DFT results

VAu5 [P4/mmm]; DFT-HSE06 (remark: not the ground state; doubtful); incompressibility 156 GPa